First-principles data

crystal; symmetry; theory; result
IrSc2Si2; P4/mbm, tetragonal; r2SCAN; "average QTAIM atomic volume of Sc 10.9 Å^3; average QTAIM atomic volume of Ir 25.8 Å^3; average QTAIM atomic volume of Si 17.5 Å^3"
Sr2Sn(Se4)(OH)6·6H2O; P-1, triclinic; r²SCAN+rVV10; "average QTAIM atomic volume of Sr 16.5 Å^3; average QTAIM atomic volume of Sn 9.9 Å^3; average QTAIM atomic volume of O 16.4 Å^3; average QTAIM atomic volume of H 2.3 Å^3; average QTAIM atomic volume of Se 31.7 Å^3"
SnNi3La2Ge4; P-4m2, tetragonal; r2SCAN; "average QTAIM atomic volume of La 21.2 Å^3; average QTAIM atomic volume of Ni 15.1 Å^3; average QTAIM atomic volume of Sn 21.7 Å^3; average QTAIM atomic volume of Ge 19.0 Å^3"
SnCu4Ni; Pmmn, orthorhombic; r2SCAN; "average QTAIM atomic volume of Ni 12.2 Å^3; average QTAIM atomic volume of Cu 12.1 Å^3; average QTAIM atomic volume of Sn 16.6 Å^3"
PtRh2Sc5; I4/mcm, tetragonal; r2SCAN; "average QTAIM atomic volume of Sc 12.4 Å^3; average QTAIM atomic volume of Rh 27.2 Å^3; average QTAIM atomic volume of Pt 38.8 Å^3"
LuKP2S6; P-1, triclinic; r2SCAN; "average QTAIM atomic volume of K 20.7 Å^3; average QTAIM atomic volume of Lu 14.5 Å^3; average QTAIM atomic volume of P 10.9 Å^3; average QTAIM atomic volume of S 30.3 Å^3"
BiTiNbO6; P1; r2SCAN; "average QTAIM atomic volume of Bi 17.9 Å^3; average QTAIM atomic volume of Ti 7.1 Å^3; average QTAIM atomic volume of Nb 9.3 Å^3; average QTAIM atomic volume of O 14.4 Å^3"
HfCs4Se4; I-42m, tetragonal; r²SCAN+rVV10; "average QTAIM atomic volume of Cs 41.1 Å^3; average QTAIM atomic volume of Hf 15.1 Å^3; average QTAIM atomic volume of Se 47.5 Å^3"
NpLa2Cs3Te6; C2/m, monoclinic; r²SCAN+rVV10; "average QTAIM atomic volume of Cs 41.0 Å^3; average QTAIM atomic volume of La 24.0 Å^3; average QTAIM atomic volume of Np 24.5 Å^3; average QTAIM atomic volume of Te 51.8 Å^3"
Sn2In3PdCa3; P-62m, hexagonal; r2SCAN; "average QTAIM atomic volume of Ca 14.9 Å^3; average QTAIM atomic volume of Pd 26.6 Å^3; average QTAIM atomic volume of In 26.8 Å^3; average QTAIM atomic volume of Sn 38.1 Å^3"
C4H10N8NiS2; C2/c; r²SCAN+rVV10; "average QTAIM atomic volume of Ni 11.5 Å^3; average QTAIM atomic volume of C 5.4 Å^3; average QTAIM atomic volume of N 13.7 Å^3; average QTAIM atomic volume of H 3.3 Å^3; average QTAIM atomic volume of S 31.0 Å^3"
Nb2Ir2GaBi; I-42d; r2SCAN; "average QTAIM atomic volume of Nb 15.1 Å^3; average QTAIM atomic volume of Ir 24.2 Å^3; average QTAIM atomic volume of Ga 15.2 Å^3; average QTAIM atomic volume of Bi 23.5 Å^3"
Ni4Ti3As4; I-42m, tetragonal; r2SCAN; "average QTAIM atomic volume of Ti 9.9 Å^3; average QTAIM atomic volume of Ni 13.9 Å^3; average QTAIM atomic volume of As 21.6 Å^3"
La2Ru3PtGe4; P-4m2; r2SCAN; "average QTAIM atomic volume of La 21.2 Å^3; average QTAIM atomic volume of Ru 18.8 Å^3; average QTAIM atomic volume of Pt 21.9 Å^3; average QTAIM atomic volume of Ge 17.1 Å^3"
Zn10Ag2Y; Fmmm, orthorhombic; r2SCAN; "average QTAIM atomic volume of Y 16.5 Å^3; average QTAIM atomic volume of Ag 18.1 Å^3; average QTAIM atomic volume of Zn 15.5 Å^3"
MgTiWO6; P-31c; r2SCAN; "average QTAIM atomic volume of Mg 5.1 Å^3; average QTAIM atomic volume of Ti 6.7 Å^3; average QTAIM atomic volume of W 8.5 Å^3; average QTAIM atomic volume of O 13.1 Å^3"
C8H5BrN4; P2_1/c, monoclinic; r²SCAN+rVV10; "average QTAIM atomic volume of C 8.5 Å^3; average QTAIM atomic volume of H 5.9 Å^3; average QTAIM atomic volume of N 15.2 Å^3; average QTAIM atomic volume of Br 36.4 Å^3"
MnCoGe; P-62m; r2SCAN; "average QTAIM atomic volume of Mn 11.1 Å^3; average QTAIM atomic volume of Co 12.6 Å^3; average QTAIM atomic volume of Ge 15.7 Å^3"
Sn2US5; C2/c, monoclinic; r²SCAN+rVV10; "average QTAIM atomic volume of U 17.9 Å^3; average QTAIM atomic volume of Sn 21.3 Å^3; average QTAIM atomic volume of S 29.4 Å^3"
Al2Cu4CaSr; P-6m2, hexagonal; r2SCAN; "average QTAIM atomic volume of Sr 21.6 Å^3; average QTAIM atomic volume of Ca 15.4 Å^3; average QTAIM atomic volume of Cu 23.7 Å^3; average QTAIM atomic volume of Al 14.9 Å^3"
AgPd5Mg3; P6_3/mcm, hexagonal; r2SCAN; "average QTAIM atomic volume of Mg 5.5 Å^3; average QTAIM atomic volume of Pd 21.4 Å^3; average QTAIM atomic volume of Ag 18.1 Å^3"
SnHfCaSrO6; F-43m, cubic; r2SCAN; "average QTAIM atomic volume of Sr 16.8 Å^3; average QTAIM atomic volume of Ca 13.7 Å^3; average QTAIM atomic volume of Hf 9.4 Å^3; average QTAIM atomic volume of Sn 9.1 Å^3; average QTAIM atomic volume of O 14.3 Å^3"
RbCd2InBr6; C2/c; r²SCAN+rVV10; "average QTAIM atomic volume of Rb 29.0 Å^3; average QTAIM atomic volume of Cd 19.5 Å^3; average QTAIM atomic volume of In 29.1 Å^3; average QTAIM atomic volume of Br 38.8 Å^3"
Pd2AuSi4; R-3m; r2SCAN; "average QTAIM atomic volume of Pd 18.2 Å^3; average QTAIM atomic volume of Au 21.6 Å^3; average QTAIM atomic volume of Si 14.1 Å^3"
BiSc6Sb3As2; C2/m, monoclinic; r2SCAN; "average QTAIM atomic volume of Sc 12.0 Å^3; average QTAIM atomic volume of Bi 37.8 Å^3; average QTAIM atomic volume of Sb 37.6 Å^3; average QTAIM atomic volume of As 32.7 Å^3"
Zr12AlSn3; P4/mmm; r2SCAN; "average QTAIM atomic volume of Zr 19.6 Å^3; average QTAIM atomic volume of Al 24.7 Å^3; average QTAIM atomic volume of Sn 30.4 Å^3"
CdHgAsBr; Pmma, orthorhombic; r²SCAN+rVV10; "average QTAIM atomic volume of Hg 30.3 Å^3; average QTAIM atomic volume of Cd 23.0 Å^3; average QTAIM atomic volume of As 30.1 Å^3; average QTAIM atomic volume of Br 37.9 Å^3"
Co4VZr; F-43m, cubic; r2SCAN; "average QTAIM atomic volume of Zr 13.1 Å^3; average QTAIM atomic volume of V 12.0 Å^3; average QTAIM atomic volume of Co 13.3 Å^3"
PtSrBa; C2/m, monoclinic; r²SCAN+rVV10; "average QTAIM atomic volume of Ba 40.0 Å^3; average QTAIM atomic volume of Sr 39.0 Å^3; average QTAIM atomic volume of Pt 45.0 Å^3"
NiBa2TeO6; R-3m, rhombohedral; r²SCAN+U; "average QTAIM atomic volume of Ba 22.3 Å^3; average QTAIM atomic volume of Ni 8.8 Å^3; average QTAIM atomic volume of Te 8.2 Å^3; average QTAIM atomic volume of O 13.0 Å^3"
LaMoPO; P4/nmm; r2SCAN; "average QTAIM atomic volume of La 19.2 Å^3; average QTAIM atomic volume of Mo 16.7 Å^3; average QTAIM atomic volume of P 23.4 Å^3; average QTAIM atomic volume of O 12.7 Å^3"
Au4PdNb5; P4/mmm, tetragonal; r2SCAN; "average QTAIM atomic volume of Nb 14.6 Å^3; average QTAIM atomic volume of Pd 18.2 Å^3; average QTAIM atomic volume of Au 20.0 Å^3"